Computed values

| Compound | Space group | Case | Functional | Remark | Result |
|---|---|---|---|---|---|
| rhombohedral YAl4N5 | R-3m, no. 166 | +2% (10-10) biaxial strain, out-of-plane dimension fixed | PBE | - | total energy per atom referenced to zero strain 12.61 meV atom⁻¹; average in-plane stress (tensile positive) 10.18 GPa |
| HfZr2VN4 | P4mm | +2% biaxial strain in the (001) plane | MACE-MPA-0 (machine-learned potential) | - | total energy per atom referenced to zero strain 13.00 meV atom⁻¹; average in-plane stress (tensile positive) 8.734 GPa |
| tetragonal KLiSe | P4/nmm, no. 129 | +1.6% strain along [100], no Poisson relaxation | PBEsol | - | total energy per atom referenced to zero strain 0.860 meV atom⁻¹; uniaxial stress (tension positive) 0.807 GPa |
| orthorhombic VMo4 | Fmmm, no. 69 | uniaxial [100] strain of -4.5% | PET-OMAD-S (machine-learned potential) | - | total energy per atom referenced to zero strain 31.82 meV atom⁻¹; uniaxial stress (tension positive) -15.56 GPa |
| trigonal ordered In0.25Ga0.75N | P3m1, no. 156 | -0.5% isotropic strain within the (0001) plane | GFN1-xTB (tight binding) | - | total energy per atom referenced to zero strain 0.387 meV atom⁻¹; average in-plane stress (tensile positive) -0.926 GPa |
| Mg2TiO4 | P4122 | -4.5% biaxial strain in the (001) plane, other dimensions held | rigid-ion Morse (force field) | - | total energy per atom referenced to zero strain 52.73 meV atom⁻¹; average in-plane stress (tensile positive) -19.02 GPa |
| tetragonal Fe2PtNi | P4mm, no. 99 | uniaxial [001] strain of +3% | MACE-MPA-0 (machine-learned potential) | - | total energy per atom referenced to zero strain 7.226 meV atom⁻¹; uniaxial stress (tension positive) 5.912 GPa |
| tetragonal ordered Hf0.5Zr0.5SiO4 | I-4m2, no. 119 | -3% isotropic strain within the (110) plane | PBEsol | doubtful | total energy per atom referenced to zero strain 21.51 meV atom⁻¹ |
| gallium(II) sulfide (GaS) | - | 2D form, uniaxial strain εyy = +1.6%, y in-plane and ⊥ shortest lattice vector | PBE | - | total energy per atom referenced to zero strain 1.537 meV atom⁻¹; in-plane uniaxial stress (+ tensile, − compressive) 1.214 N/m |
| monoclinic Ag3AuIn4N4I4 | C2, no. 5 | uniaxial [010] strain of +2.4% | PBE | - | total energy per atom referenced to zero strain 1.883 meV atom⁻¹; uniaxial stress (tension positive) 1.055 GPa |
| orthorhombic ordered W0.5Mo0.5Ge0.5Si1.5 | Amm2, no. 38 | uniaxial [100] strain of +2% | MACE-MPA-0 (machine-learned potential) | - | total energy per atom referenced to zero strain 8.319 meV atom⁻¹; uniaxial stress (tension positive) 9.411 GPa |
| orthorhombic Ba3ZrTi2O9 | Cmmm, no. 65 | uniaxial [100] strain of -1.6% | rigid-ion Morse (force field) | - | total energy per atom referenced to zero strain 2.880 meV atom⁻¹; uniaxial stress (tension positive) -4.320 GPa |
| orthorhombic La-123 (Ba2LaCu3O7) | Pmmm, no. 47 | +1% isotropic strain within the (001) plane | r²SCAN | doubtful | total energy per atom referenced to zero strain 2.039 meV atom⁻¹ |
| WSSe | - | 2D form, biaxial in-plane strain ε = -0.8% | r²SCAN | - | total energy per atom referenced to zero strain 2.269 meV atom⁻¹; mean normal membrane stress (tension positive) -1.433 N/m |
| orthorhombic HfSnO4 | Cmmm, no. 65 | +3% (001) biaxial strain, out-of-plane dimension fixed | PBE | - | total energy per atom referenced to zero strain 25.01 meV atom⁻¹; average in-plane stress (tensile positive) 10.07 GPa |
| In3Al2P5 | R3m | +1.2% biaxial strain in the (0001) plane | MACE-MPA-0 (machine-learned potential) | - | total energy per atom referenced to zero strain 3.468 meV atom⁻¹; average in-plane stress (tensile positive) 1.884 GPa |